DFT results

Formula & Space group & System & Theory & Magnetic moment [μB per atom] \\
\hline
ZrCo2Sb2 & I4/mmm & - & BLYP & 0.24 \\
MnCo2Ga3 & P4/mmm & -1.2% equibiaxial strain in (110) & HSE06 hybrid DFT & 0.99 \\